Calculated properties

At the PBEsol+D3 level, an InBP2(11-20) slab (P3m1) (7.2 Å film) shows an ionisation energy of 4.96 eV.
According to r²SCAN, a Zr6C2N(110) slab (P4_2/mnm) (7.7 Å film) has a surface energy of 2.16 J/m2.
At the GGA-PBEsol level, ScNbCo2Sb2 (Pmn2_1) shows a Voigt–Reuss–Hill shear modulus of 83.79 GPa, a Hill Young's modulus EH of 211.1 GPa, an isotropic Poisson ratio (VRH) of 0.260, an aggregate compressional wave velocity VP of 5.712 km/s and a speed of sound (shear waves, polycrystal) of 3.253 km/s.
According to HISS, a neutral Br vacancy defect (Vac_Br) (site 1 of 2) in CsCuBr3 (I4/mmm) (30-atom cell) (remark: doubtful) has a total magnetic moment per cell of 1 Bohr magnetons.
At the r2SCAN+D3(BJ) level, a sheet of VCdI4 (C2/m) (1 layer) shows a cleavage energy Ecl of 0.21 J/m2.
According to HSE, Ca2Ru2BC (P4mm) has a mean density of states in a window of roughly ±0.4 eV centred on EF of 0.339 states/eV per atom, a Voigt–Reuss–Hill shear modulus of 42.40 GPa, a Hill Young's modulus EH of 103.9 GPa, a mixing energy relative to CaRuB and CaRuC in the P4/nmm structure of -15.77 meV per atom, an aggregate compressional wave velocity VP of 5.375 km/s and a speed of sound (shear waves, polycrystal) of 3.200 km/s.
At the vdW-DF2 level, a neutral N vacancy defect (Vac_N) (site 1 of 3) in ordered Sc0.375In0.25Al0.375N (P2/m) (32-atom cell, from the pure elements) (remark: doubtful: it includes the strain energy of another functional's geometry) shows a formation enthalpy of 4.42 eV.
According to r²SCAN, Ag3Sn (P63/mmc) has an a of 6.035 Å and a unit-cell edge length c of 4.782 Å. Measurements on it find a = 2.98 Å (hcp).
At the SevenNet-0 (machine-learned potential) level, As incorporated on the Ge sublattice (As_Ge) in β-MoGe2 (I4/mmm) (1 in 18) shows a ΔE_sub of 0.04 eV.
At the r²SCAN level, a neutral Nb vacancy defect (Vac_Nb) (site 1 of 2) in ordered HfTa0.5Nb1.5C3 (P-3m1) (36-atom cell, from the pure elements) shows a formation enthalpy of 5.91 eV.
At the GGA-PBEsol level, a Cu2ZnAl2(100) slab (Pmmn) (8.1 Å film) shows a mean density of states in a window of roughly ±0.2 eV centred on EF of 0.358 states/eV per atom.
At the LDA+U level, KCr4O8 (I4/m) shows a mean density of states in a window of roughly ±0.4 eV centred on EF of 0.268 states/eV per atom, a DOS spin polarization near EF of 100 % and a highest spin magnetic moment among all atomic sites of 2.451 Bohr magnetons.
According to GGA-PBEsol, vanadium incorporated on the Zr sublattice in ZrGe2O6 (C2/c) (1 in 4) has a total magnetic moment per cell of 1 Bohr magnetons and a highest spin magnetic moment among all atomic sites of 0.779 Bohr magnetons.
At the GGA-PBEsol level, the (100) surface of MgMnPd6 (I4mm) (9.7 Å film) shows a surface energy of 1.81 J/m2.
According to HISS, Mg incorporated on the Bi sublattice (Mg_Bi) in mullite-type Bi2Fe4O9 (1 in 4) (remark: not the ground state) has a calculated energy of the lowest unoccupied state relative to the highest occupied state of 1.735 eV, a total magnetic moment per cell of 39 Bohr magnetons and a highest spin magnetic moment among all atomic sites of 4.232 Bohr magnetons.
At the r²SCAN level, the (11-20) surface of FeCoPtNi (R3m) (5.2 Å film) shows a magnetization M of 1.56 μ_B/atom.